Relaxed structures from a DFT study of a regular Si-Si bond near the interface of SiO2 on relaxed Si0.5Ge0.5(001)

They can include metastable forms and reference structures, such as a clean host or a free molecule. Learned potentials proposed many of the starting structures, and made any amorphous part.

A reaction's end (Ge47H6O73Si89), relaxed in r2SCAN:
215
Lattice="11.1006 0 0 0 11.1006 0 0.0499 0.6202 30.3851" pbc="T T T"
H 2.73 8.398 0.028
O 10.55 5.524 0.125
O 10.909 0.392 0.336
O 3.478 0.061 0.358
Ge 6.657 1.189 0.528
Si 6.708 6.663 0.523
Ge 1.703 7.369 0.488
O 5.233 9.382 0.638
Si 4.448 4.504 0.735
Si 0.91 1.514 0.803
Si 9.916 10.278 0.831
Si 9.549 4.493 0.891
H 5.796 5.271 1.008
Si 2.673 0.37 1.797
Si 5.912 8.462 1.818
Si 2.82 5.773 1.9
Ge 0.094 8.57 1.939
Ge 5.578 2.834 1.983
Si 8.232 0.19 2.066
Ge 10.956 3.075 2.126
Si 8.149 5.714 2.205
Ge 4.277 7.197 3.22
Si 1.438 4.411 3.333
Ge 9.691 7.177 3.337
Si 1.532 9.91 3.283
Ge 4.081 1.543 3.353
Si 6.994 9.838 3.408
Ge 9.595 1.603 3.469
Si 6.921 4.223 3.485
Ge 0.04 0.144 4.693
Ge 5.515 0.11 4.731
Si 2.774 3.014 4.726
Ge 5.514 5.695 4.736
Ge 11.106 5.743 4.729
Si 2.863 8.544 4.68
Si 8.383 8.544 4.79
Si 8.298 2.97 4.893
Ge 1.423 1.579 6.106
Si 4.117 4.355 6.146
Ge 6.99 7.095 6.114
Ge 1.455 7.151 6.087
Si 4.145 9.873 6.145
Si 9.741 9.905 6.145
Ge 6.929 1.52 6.173
Si 9.714 4.366 6.158
Ge 0.022 2.984 7.518
Ge 5.54 2.984 7.531
Si 2.758 5.714 7.51
Si 8.338 5.704 7.53
Ge 0.046 8.543 7.524
Ge 5.577 8.525 7.509
Si 8.345 11.237 7.523
Si 2.78 11.251 7.505
Ge 4.131 1.559 8.913
Ge 9.705 1.558 8.902
Si 1.421 4.347 8.906
Si 6.982 4.333 8.912
Ge 4.145 7.111 8.888
Ge 9.7 7.12 8.904
Si 1.443 9.9 8.925
Si 6.983 9.887 8.902
Si 2.785 2.99 10.286
Si 8.354 2.967 10.285
Ge 5.552 5.695 10.282
Ge 11.096 5.68 10.293
Si 2.803 8.518 10.295
Si 8.322 8.528 10.28
Ge 0.025 11.256 10.313
Ge 5.579 11.256 10.295
Ge 1.447 1.599 11.704
Ge 7.003 1.582 11.7
Si 4.143 4.339 11.674
Si 9.695 4.311 11.692
Ge 1.433 7.076 11.671
Ge 6.96 7.115 11.675
Si 4.174 9.881 11.668
Si 9.68 9.878 11.651
Si 8.31 5.674 13.035
Ge 11.067 8.482 12.997
Si 2.844 11.265 13.034
Ge 0.028 3.005 13.122
Ge 5.596 3.046 13.067
Si 2.768 5.644 13.087
Ge 5.539 8.509 13.091
Si 8.364 11.24 13.068
Si 1.39 9.885 14.272
Ge 4.256 1.576 14.433
Ge 9.705 7.003 14.417
Si 7.025 9.841 14.428
Ge 9.703 1.575 14.48
Si 6.936 4.447 14.516
Ge 4.073 7.086 14.469
Si 1.452 4.316 14.576
Si 2.623 8.519 15.725
Si 8.317 3.03 15.81
Si 8.383 8.457 15.782
Ge 0.08 11.214 15.778
Ge 5.71 11.235 15.823
Si 2.822 2.857 15.904
Ge 0.048 5.738 15.969
Ge 5.509 5.834 15.966
Ge 3.745 10.246 16.874
Si 2.006 0.838 16.986
Si 10.19 9.406 16.961
Si 0.833 7.754 17.086
Si 7.132 1.555 17.163
Si 4.219 4.253 17.25
Ge 9.815 4.153 17.331
Si 6.95 7.305 17.276
H 10.808 3.082 17.805
O 8.363 0.92 18.083
O 7.619 6.178 18.236
O 6.382 8.45 18.324
H 3.934 9.858 18.333
Si 5.492 2.623 18.419
O 3.26 5.064 18.36
O 9.803 9.841 18.509
O 1.823 0.728 18.649
O 1.059 7.652 18.735
O 4.32 1.549 18.839
Si 8.796 5.451 19.069
Si 8.911 10.996 19.208
O 0.857 5.183 19.519
Si 2.88 1.54 19.574
O 2.209 2.992 19.63
Si 2.341 4.573 19.604
O 9.823 6.61 19.584
O 6.191 3.086 19.809
Si 0.323 6.685 19.804
Si 6.554 9.083 19.806
O 7.591 10.316 19.861
O 9.84 0.664 20.311
O 5.109 9.612 20.344
O 8.114 4.766 20.381
Si 6.674 4.194 20.863
O 5.547 5.354 20.891
O 7.068 7.956 20.874
O 2.952 4.999 21.028
O 3.144 1.016 21.066
O 3.893 7.405 21.089
O 0.662 7.142 21.311
Si 4.179 5.884 21.551
Si 4.315 8.89 21.568
Si 10.398 11.388 21.793
O 3.009 9.704 22.028
O 9.885 9.876 22.015
O 0.899 11.379 22.052
Si 2.497 11.232 22.242
O 6.812 3.456 22.283
Si 6.828 7.935 22.48
O 5.414 8.699 22.768
O 9.748 1.272 22.887
Si 0.497 6.857 22.887
O 6.813 6.423 23.036
O 10.904 5.43 23.191
O 4.19 5.755 23.162
O 7.998 8.651 23.288
Si 9.531 9.083 23.366
O 1.913 6.938 23.636
O 10.613 7.928 23.562
O 3.043 0.601 23.691
Si 6.492 3.022 23.802
O 5.102 2.219 23.928
Si 9.219 1.954 24.248
O 7.608 1.965 24.287
O 9.719 3.462 24.252
Si 3.203 6.285 24.332
Si 10.054 4.993 24.497
Si 7.106 5.892 24.544
Si 4.005 1.363 24.749
O 6.505 4.39 24.69
O 8.706 5.855 24.711
O 9.591 10 24.658
O 3.909 7.45 25.199
O 2.868 5.031 25.275
O 3.095 2.426 25.547
O 9.756 1.248 25.601
O 6.462 6.935 25.615
O 10.935 5.164 25.836
Si 10.132 10.811 25.902
O 4.685 11.463 25.851
O 0.638 10.652 26.052
Si 3.225 3.842 26.296
Si 5.098 7.526 26.29
O 5.199 9.056 26.841
O 4.678 4.023 26.987
Si 4.477 10.49 27.144
O 9.45 10.223 27.248
O 2.885 10.283 27.345
Si 10.655 5.071 27.421
Si 1.422 10.925 27.447
O 2.196 3.871 27.517
O 4.745 6.569 27.544
O 1.389 1.403 27.717
O 9.141 5.56 27.736
O 10.827 3.541 27.967
Si 5.115 5.098 28.12
O 0.614 6.062 28.154
Si 1.184 2.89 28.277
O 6.695 4.887 28.33
Si 10.147 9.69 28.608
O 0.596 10.201 28.634
O 5.023 11.081 28.572
O 10.247 8.095 28.74
Si 8.059 5.493 28.931
Si 0.222 7.049 29.383
H 5.265 8.136 29.37
O 4.34 4.815 29.521
O 7.749 6.948 29.597
H 7.416 2.42 29.717
O 9.302 10.294 29.841
O 1.51 2.897 29.851
O 5.302 7.441 30.035
O 8.639 4.489 30.084
Si 5.013 11.361 30.2

A reaction's end (Ge47H6O73Si89), relaxed in r2SCAN:
215
Lattice="11.1006 0 0 0 11.1006 0 0.0499 0.6202 30.3851" pbc="T T T"
H 2.648 8.475 0.018
O 10.362 5.647 0.082
O 10.867 0.307 0.38
O 5.398 9.183 0.414
Ge 6.639 1.168 0.533
Ge 1.682 7.397 0.508
O 3.549 10.947 0.482
Si 4.78 4.847 0.738
Si 0.929 1.36 0.788
Si 6.686 6.335 0.759
Si 9.56 4.484 0.881
Si 9.855 10.214 0.865
Si 5.87 8.32 1.738
Si 2.707 0.296 1.848
Ge 5.634 2.945 1.929
Si 2.885 5.786 1.851
Ge 11.032 3.052 2.046
Ge 0.085 8.561 1.976
Si 8.205 0.175 2.081
Si 8.236 5.639 2.342
Ge 4.239 7.206 3.247
Ge 4.115 1.607 3.296
Si 1.489 4.41 3.287
Si 6.967 9.76 3.335
Si 1.527 9.893 3.334
Ge 9.626 1.605 3.426
Ge 9.736 7.169 3.394
Si 6.945 4.178 3.562
Ge 5.52 0.098 4.663
Ge 0.043 0.153 4.701
Si 2.792 3.019 4.714
Ge 0.058 5.713 4.731
Ge 5.524 5.702 4.744
Si 2.874 8.546 4.723
Si 8.372 8.537 4.786
Si 8.351 2.931 4.92
Ge 1.44 1.586 6.103
Si 4.129 4.352 6.147
Ge 1.478 7.132 6.106
Ge 7 7.091 6.126
Si 4.16 9.901 6.143
Si 9.737 9.904 6.138
Ge 6.948 1.472 6.153
Si 9.749 4.356 6.168
Si 2.793 0.162 7.508
Ge 0.048 2.981 7.532
Ge 5.563 2.966 7.508
Si 2.779 5.704 7.528
Si 8.358 5.699 7.529
Ge 0.051 8.536 7.516
Ge 5.588 8.536 7.506
Si 8.354 11.22 7.535
Ge 4.147 1.565 8.914
Ge 9.716 1.554 8.902
Si 1.438 4.344 8.924
Si 6.997 4.323 8.902
Ge 4.161 7.118 8.889
Ge 9.711 7.119 8.908
Si 1.451 9.9 8.917
Si 6.992 9.88 8.916
Si 2.803 2.991 10.297
Si 8.366 2.966 10.284
Ge 5.568 5.693 10.275
Ge 11.106 5.681 10.3
Si 2.81 8.521 10.293
Si 8.332 8.524 10.289
Ge 0.035 11.253 10.312
Ge 5.588 11.258 10.3
Ge 1.456 1.598 11.707
Ge 7.012 1.587 11.701
Si 4.158 4.346 11.678
Si 9.703 4.311 11.695
Ge 1.443 7.081 11.673
Ge 6.97 7.11 11.68
Si 4.178 9.885 11.67
Si 9.69 9.88 11.655
Si 8.317 5.672 13.042
Ge 11.077 8.485 13.001
Si 2.85 11.268 13.042
Ge 0.038 3.007 13.126
Ge 5.606 3.052 13.07
Si 2.777 5.651 13.09
Ge 5.545 8.511 13.09
Si 8.373 11.247 13.069
Si 1.394 9.889 14.28
Ge 4.26 1.587 14.437
Ge 9.713 7.005 14.418
Si 7.028 9.85 14.423
Ge 9.708 1.581 14.486
Si 6.941 4.449 14.526
Ge 4.077 7.094 14.474
Si 1.459 4.323 14.58
Si 2.627 8.524 15.735
Si 8.324 3.037 15.821
Si 8.387 8.464 15.771
Ge 0.082 11.219 15.785
Ge 5.711 11.243 15.822
Si 2.828 2.871 15.914
Ge 0.055 5.744 15.977
Ge 5.51 5.839 15.971
Ge 3.747 10.257 16.876
Si 2.008 0.849 16.988
Si 10.189 9.406 16.959
Si 0.837 7.76 17.098
Si 7.128 1.562 17.165
Ge 9.816 4.167 17.345
Si 4.218 4.269 17.271
Si 6.95 7.321 17.263
H 10.806 3.099 17.83
O 8.351 0.91 18.082
O 7.63 6.211 18.233
O 6.365 8.469 18.298
H 3.935 9.877 18.337
Si 5.497 2.639 18.428
O 3.266 5.072 18.395
O 9.786 9.826 18.507
O 1.824 0.74 18.65
O 1.059 7.668 18.748
O 4.318 1.57 18.841
Si 8.796 5.479 19.075
Si 8.898 10.985 19.205
Si 2.878 1.555 19.575
O 2.196 3.002 19.642
Si 2.338 4.583 19.635
O 0.86 5.208 19.554
O 9.826 6.63 19.603
O 6.196 3.095 19.822
Si 0.324 6.712 19.83
Si 6.534 9.08 19.79
O 7.579 10.307 19.866
O 9.84 0.657 20.294
O 5.09 9.599 20.34
O 8.1 4.8 20.381
O 7.038 7.929 20.836
Si 6.675 4.206 20.876
O 5.521 5.34 20.93
O 3.154 1.025 21.063
O 2.937 4.99 21.072
O 3.87 7.399 21.123
O 0.655 7.189 21.334
Si 4.16 5.879 21.597
Si 4.307 8.888 21.578
Si 10.403 11.394 21.775
O 9.895 9.884 22.015
O 0.903 11.392 22.04
O 3.022 9.726 22.056
Si 2.502 11.254 22.245
O 6.858 3.467 22.29
Si 6.822 7.907 22.444
O 5.421 8.685 22.762
O 9.741 1.282 22.855
Si 0.525 6.93 22.92
O 6.813 6.399 23.01
O 10.981 5.486 23.246
O 4.167 5.763 23.213
O 8.009 8.61 23.227
Si 9.513 9.1 23.361
O 1.952 7.066 23.646
O 10.631 7.987 23.606
O 3.031 0.658 23.69
Si 6.524 3.041 23.808
O 5.129 2.243 23.9
Si 9.25 1.973 24.223
O 9.754 3.48 24.183
O 7.64 1.99 24.312
Si 3.191 6.345 24.373
Si 10.08 5.002 24.498
Si 7.13 5.907 24.526
O 9.451 10.028 24.649
Si 4.003 1.438 24.728
O 6.527 4.408 24.7
O 8.732 5.868 24.685
O 2.73 5.125 25.314
O 3.944 7.444 25.278
O 3.109 2.545 25.483
O 9.834 1.266 25.558
O 6.513 6.989 25.572
O 10.904 5.112 25.876
Si 10.095 10.803 25.87
O 4.658 11.566 25.858
O 0.587 10.493 25.978
Si 3.173 3.928 26.289
Si 5.188 7.609 26.297
O 5.253 9.165 26.746
O 4.618 4.2 26.952
Si 4.47 10.543 27.114
O 9.413 10.298 27.25
O 2.874 10.285 27.279
Si 1.389 10.879 27.337
O 1.287 1.385 27.432
Si 10.637 5.082 27.461
O 2.189 3.828 27.552
O 4.971 6.722 27.636
O 9.138 5.59 27.803
O 10.817 3.552 28.033
Si 5.212 5.182 28.085
O 0.592 6.106 28.138
Si 1.139 2.787 28.183
O 6.755 4.748 28.216
Si 10.131 9.732 28.588
O 0.578 10.268 28.597
O 4.973 11.141 28.551
O 10.252 8.139 28.677
Si 8.015 5.432 28.951
Si 0.189 7.083 29.381
O 4.494 5.037 29.534
H 2.577 5.286 29.619
O 7.474 6.822 29.635
H 7.426 2.304 29.69
O 1.548 2.55 29.733
O 9.278 10.263 29.848
O 8.605 4.455 30.122
H 1.855 4.128 30.245
Si 5.053 11.256 30.192
O 1.923 5.095 30.306

A reaction's end (Ge47H6O73Si89), relaxed in r2SCAN:
215
Lattice="11.1006 0 0 0 11.1006 0 0.0499 0.6202 30.3851" pbc="T T T"
O 10.597 5.444 0.087
H 2.778 8.354 0.205
O 10.887 0.404 0.341
Si 4.762 4.541 0.263
O 5.336 9.162 0.4
Ge 6.624 1.141 0.549
O 3.525 10.966 0.452
Si 6.543 6.227 0.553
Ge 1.705 7.365 0.65
Si 0.931 1.485 0.797
Si 9.542 4.426 0.792
Si 9.892 10.295 0.841
Si 5.799 8.235 1.673
Si 2.669 0.325 1.812
Ge 5.534 2.91 1.871
H 3.807 4.973 1.875
Ge 0.054 8.607 1.983
Si 8.184 0.146 2.079
Ge 10.922 3.035 2.108
Si 8.143 5.632 2.164
Si 2.662 5.888 2.263
Ge 4.043 1.614 3.293
Ge 9.625 7.174 3.314
Si 6.904 9.716 3.294
Si 1.476 9.949 3.337
Si 1.286 4.385 3.449
Ge 4.205 7.3 3.365
Ge 9.533 1.592 3.469
Si 6.856 4.214 3.463
Ge 5.464 0.095 4.636
Ge 11.079 0.17 4.724
Si 2.715 3.006 4.748
Ge 5.481 5.71 4.749
Ge 10.982 5.756 4.784
Si 8.3 8.525 4.766
Si 2.799 8.631 4.774
Si 8.234 2.969 4.886
Ge 6.874 1.486 6.134
Ge 1.374 1.584 6.139
Si 4.071 4.36 6.144
Ge 6.946 7.095 6.139
Ge 1.393 7.158 6.101
Si 9.672 9.895 6.128
Si 9.62 4.366 6.194
Si 4.11 9.949 6.176
Si 2.737 0.184 7.546
Ge 5.497 2.969 7.51
Ge 11.071 3.002 7.531
Si 2.712 5.722 7.511
Ge 5.533 8.55 7.509
Ge 11.086 8.552 7.529
Si 8.294 11.232 7.514
Si 8.274 5.711 7.57
Ge 4.093 1.586 8.936
Ge 9.656 1.56 8.898
Si 6.922 4.324 8.919
Si 1.377 4.36 8.915
Ge 4.099 7.128 8.883
Ge 9.656 7.128 8.921
Si 1.394 9.907 8.931
Si 6.941 9.896 8.911
Si 2.746 3.014 10.3
Si 8.312 2.972 10.288
Ge 5.501 5.705 10.28
Ge 11.06 5.694 10.305
Si 2.76 8.529 10.299
Si 8.282 8.541 10.29
Ge 5.542 11.271 10.304
Ge 11.083 11.269 10.315
Ge 1.413 1.609 11.706
Ge 6.969 1.591 11.71
Si 9.659 4.319 11.693
Si 4.105 4.358 11.687
Ge 1.402 7.088 11.68
Ge 6.921 7.119 11.675
Si 4.137 9.891 11.672
Si 9.645 9.89 11.656
Si 8.278 5.686 13.037
Ge 11.039 8.498 12.999
Si 2.814 11.279 13.04
Ge 11.1 3.018 13.122
Ge 5.564 3.062 13.071
Si 2.739 5.662 13.1
Ge 5.509 8.519 13.092
Si 8.335 11.253 13.074
Si 1.362 9.896 14.276
Ge 4.231 1.59 14.44
Ge 9.679 7.018 14.415
Si 7 9.85 14.428
Ge 9.68 1.586 14.48
Si 6.91 4.459 14.521
Ge 4.051 7.1 14.479
Si 1.424 4.329 14.577
Si 2.6 8.533 15.728
Si 8.301 3.045 15.806
Si 8.37 8.477 15.782
Ge 0.056 11.228 15.783
Ge 5.694 11.246 15.827
Si 2.796 2.877 15.909
Ge 11.125 5.755 15.964
Ge 5.494 5.852 15.976
Ge 3.724 10.259 16.873
Si 1.985 0.853 16.983
Si 10.174 9.425 16.977
Si 0.813 7.765 17.089
Si 7.135 1.562 17.161
Ge 9.8 4.168 17.324
Si 4.208 4.262 17.251
Si 6.947 7.326 17.276
H 10.796 3.099 17.793
O 8.369 0.949 18.094
O 7.628 6.217 18.247
O 6.38 8.487 18.305
H 3.909 9.87 18.333
Si 5.485 2.626 18.392
O 3.282 5.052 18.401
O 9.799 9.869 18.527
O 1.807 0.738 18.646
O 1.055 7.643 18.732
O 4.31 1.548 18.791
Si 8.795 5.461 19.069
Si 8.911 11.029 19.227
O 0.875 5.169 19.53
Si 2.889 1.527 19.562
Si 2.356 4.558 19.64
O 9.837 6.594 19.613
O 2.223 2.978 19.67
O 6.159 3.092 19.791
Si 0.34 6.672 19.811
Si 6.557 9.108 19.792
O 7.582 10.351 19.865
O 9.832 0.699 20.339
O 5.108 9.608 20.343
O 8.108 4.75 20.362
O 7.09 7.971 20.837
Si 6.673 4.178 20.852
O 5.555 5.345 20.915
O 3.202 0.969 21.031
O 2.959 4.979 21.071
O 3.895 7.384 21.07
O 0.713 7.132 21.309
Si 4.188 5.876 21.57
Si 4.321 8.864 21.557
Si 10.434 11.428 21.81
O 3.011 9.671 22.021
O 9.934 9.912 22.03
O 0.942 11.408 22.022
O 6.825 3.403 22.248
Si 2.535 11.212 22.215
Si 6.865 7.939 22.445
O 5.426 8.652 22.75
O 9.837 1.316 22.934
Si 0.53 6.843 22.882
O 6.934 6.421 22.976
O 10.948 5.405 23.176
O 4.222 5.785 23.185
O 8.009 8.704 23.245
Si 9.554 9.086 23.351
O 10.607 7.9 23.521
O 3.107 0.574 23.654
O 1.932 6.935 23.667
Si 6.54 3.023 23.788
O 5.166 2.2 23.963
O 7.695 2.024 24.293
Si 9.303 1.975 24.31
O 9.887 3.453 24.433
Si 3.214 6.26 24.364
Si 10.154 5.016 24.534
Si 7.187 5.907 24.496
O 6.56 4.421 24.615
Si 4.051 1.319 24.736
O 8.778 5.837 24.729
O 9.627 9.959 24.669
O 2.859 4.966 25.258
O 3.915 7.367 25.306
O 3.096 2.364 25.515
O 6.517 6.986 25.514
O 9.757 1.197 25.652
O 11.09 5.349 25.814
O 4.711 11.403 25.83
Si 10.154 10.762 25.922
O 0.664 10.634 26.057
Si 3.338 3.78 26.233
Si 5.18 7.48 26.31
O 4.886 3.924 26.672
O 5.218 9.006 26.866
Si 4.498 10.446 27.14
O 9.49 10.14 27.26
O 2.903 10.249 27.336
Si 10.898 5.225 27.408
Si 1.458 10.929 27.439
O 5.013 6.415 27.535
O 2.507 3.821 27.619
O 7.179 4.809 27.633
O 1.459 1.419 27.668
Si 5.575 4.894 27.759
O 9.448 5.796 27.814
O 11.056 3.668 27.87
O 0.875 6.166 28.194
Si 1.334 2.902 28.258
O 5.016 11.114 28.54
Si 10.196 9.69 28.644
Si 8.17 5.47 28.735
O 0.626 10.254 28.652
O 10.338 8.109 28.857
O 5.282 4.393 29.256
H 3.046 5.219 29.269
O 7.424 6.746 29.456
Si 0.328 7.055 29.46
H 7.417 2.305 29.722
O 1.55 2.856 29.846
O 9.31 10.306 29.841
O 8.66 4.465 29.934
O 3.261 5.534 30.157
Si 5.04 11.249 30.182

A reaction's end (Ge47H6O73Si89), relaxed in HSE06:
215
Lattice="11.1006 0 0 0 11.1006 0 0.0499 0.6202 30.3851" pbc="T T T"
O 10.48 5.551 0.155
H 2.457 8.643 0.26
O 10.935 0.361 0.381
O 5.407 9.218 0.449
O 3.555 10.97 0.478
Ge 6.636 1.209 0.552
Ge 1.629 7.414 0.586
Si 4.692 4.847 0.699
Si 0.956 1.47 0.801
Si 6.627 6.301 0.788
Si 9.555 4.466 0.929
Si 9.894 10.289 0.859
Si 2.698 0.328 1.836
Si 5.882 8.323 1.764
Ge 5.582 2.969 1.924
Si 2.842 5.791 1.888
Ge 0.009 8.568 2.012
Si 8.212 0.202 2.078
Ge 11.001 3.05 2.125
Si 8.21 5.644 2.348
Ge 4.233 7.209 3.249
Ge 4.105 1.608 3.306
Si 1.466 4.418 3.323
Si 6.98 9.774 3.342
Si 1.5 9.909 3.315
Ge 9.68 7.185 3.427
Ge 9.598 1.601 3.477
Si 6.921 4.172 3.556
Ge 0.03 0.148 4.716
Ge 5.513 0.102 4.662
Si 2.777 3.017 4.726
Ge 0.026 5.73 4.744
Ge 5.51 5.697 4.745
Si 2.844 8.556 4.707
Si 8.34 8.546 4.822
Si 8.316 2.94 4.939
Ge 1.422 1.588 6.111
Ge 1.459 7.143 6.108
Ge 6.967 7.093 6.141
Si 4.143 9.9 6.131
Ge 6.926 1.473 6.167
Si 4.111 4.354 6.151
Si 9.723 4.365 6.174
Si 9.723 9.907 6.154
Si 2.78 0.16 7.504
Ge 0.028 2.987 7.533
Ge 5.542 2.969 7.514
Si 2.762 5.71 7.525
Si 8.337 5.704 7.535
Ge 0.036 8.54 7.526
Ge 5.56 8.541 7.511
Si 8.34 11.224 7.542
Ge 4.13 1.564 8.914
Ge 9.703 1.559 8.905
Si 1.424 4.347 8.919
Si 6.982 4.323 8.903
Ge 4.14 7.12 8.893
Ge 9.695 7.121 8.911
Si 1.442 9.902 8.918
Si 6.977 9.881 8.914
Si 2.787 2.993 10.291
Si 8.353 2.97 10.283
Ge 5.554 5.696 10.271
Ge 11.095 5.682 10.296
Si 2.796 8.525 10.294
Si 8.317 8.527 10.286
Ge 0.027 11.258 10.309
Ge 5.577 11.259 10.296
Si 9.679 9.882 11.644
Ge 1.449 1.599 11.706
Ge 7.003 1.586 11.696
Si 4.145 4.346 11.669
Si 9.692 4.314 11.689
Ge 1.432 7.082 11.67
Ge 6.958 7.111 11.677
Si 4.169 9.884 11.665
Si 8.311 5.674 13.032
Ge 11.066 8.488 12.992
Si 2.846 11.265 13.035
Ge 0.028 3.011 13.116
Ge 5.596 3.053 13.058
Si 2.77 5.65 13.081
Ge 5.534 8.512 13.087
Si 8.366 11.244 13.057
Si 1.391 9.886 14.268
Ge 4.258 1.582 14.426
Ge 9.706 7.01 14.409
Si 7.028 9.848 14.413
Ge 9.701 1.579 14.47
Si 6.937 4.448 14.508
Ge 4.068 7.093 14.469
Si 1.453 4.326 14.565
Si 2.614 8.524 15.726
Si 8.318 3.035 15.799
Si 8.386 8.469 15.764
Ge 0.082 11.221 15.763
Ge 5.717 11.244 15.811
Si 2.822 2.868 15.887
Ge 0.048 5.747 15.957
Ge 5.515 5.837 15.955
Si 10.189 9.418 16.949
Ge 3.745 10.258 16.855
Si 2.01 0.851 16.962
Si 0.822 7.761 17.089
Si 7.137 1.565 17.156
Si 4.219 4.255 17.233
Ge 9.821 4.156 17.314
Si 6.958 7.315 17.253
H 10.81 3.083 17.793
O 8.358 0.944 18.093
O 7.646 6.203 18.21
O 6.379 8.462 18.288
H 3.93 9.874 18.317
Si 5.485 2.626 18.397
O 3.269 5.059 18.35
O 9.798 9.866 18.49
O 1.82 0.747 18.623
O 1.036 7.647 18.737
O 4.313 1.546 18.791
Si 8.795 5.449 19.051
Si 8.909 11.01 19.203
Si 2.886 1.542 19.546
O 0.867 5.175 19.5
O 2.227 2.995 19.628
Si 2.351 4.573 19.593
O 9.825 6.582 19.606
O 6.148 3.087 19.802
Si 0.323 6.668 19.808
Si 6.55 9.091 19.769
O 7.588 10.32 19.839
O 9.835 0.663 20.319
O 8.091 4.747 20.338
O 5.106 9.609 20.313
Si 6.656 4.192 20.841
O 7.065 7.958 20.822
O 5.538 5.358 20.883
O 3.169 1.012 21.03
O 2.952 5.009 21.016
O 3.892 7.412 21.082
O 0.669 7.103 21.319
Si 4.175 5.892 21.542
Si 4.323 8.896 21.546
Si 10.423 11.406 21.793
O 3.029 9.72 22.017
O 9.949 9.889 22.033
O 0.926 11.419 22.03
Si 2.521 11.249 22.218
O 6.805 3.462 22.262
Si 6.845 7.942 22.426
O 5.433 8.7 22.732
O 9.77 1.281 22.892
Si 0.522 6.853 22.901
O 6.856 6.428 22.973
O 4.184 5.763 23.152
O 8.015 8.667 23.214
O 10.986 5.414 23.256
Si 9.545 9.078 23.353
O 10.607 7.907 23.548
O 1.939 6.988 23.646
O 3.074 0.623 23.661
Si 6.504 3.052 23.788
O 5.131 2.232 23.939
O 7.647 2.032 24.276
Si 9.252 1.961 24.257
O 9.831 3.438 24.313
Si 3.209 6.287 24.331
Si 10.103 4.983 24.539
Si 7.144 5.911 24.481
Si 4.019 1.379 24.736
O 6.499 4.432 24.655
O 8.733 5.82 24.667
O 9.559 9.951 24.673
O 3.947 7.405 25.228
O 2.836 5.034 25.26
O 3.091 2.437 25.517
O 6.538 7.015 25.51
O 9.732 1.208 25.601
O 4.684 11.483 25.845
O 10.905 5.21 25.915
Si 10.105 10.774 25.904
O 0.611 10.608 26.036
Si 5.192 7.555 26.238
Si 3.19 3.844 26.279
O 5.199 9.078 26.797
O 4.64 4.029 26.968
Si 4.47 10.504 27.132
O 9.426 10.21 27.258
O 2.875 10.316 27.32
Si 1.396 10.919 27.42
O 2.165 3.855 27.499
Si 10.644 5.115 27.501
O 4.996 6.563 27.511
O 1.311 1.402 27.657
O 9.143 5.618 27.855
O 10.815 3.58 28.031
Si 5.221 5.042 28.075
O 6.78 4.676 28.221
O 0.61 6.105 28.223
Si 1.159 2.875 28.269
Si 10.128 9.708 28.625
O 0.583 10.195 28.614
O 5.005 11.097 28.562
H 4.426 7.446 28.802
O 10.192 8.117 28.8
Si 8.003 5.407 28.977
Si 0.182 7.089 29.445
O 4.498 4.966 29.514
O 4.091 7.774 29.647
H 7.418 2.331 29.698
O 7.405 6.774 29.656
O 1.544 2.816 29.826
O 9.3 10.339 29.85
H 4.57 8.584 29.854
O 8.611 4.458 30.154
Si 5.066 11.293 30.202
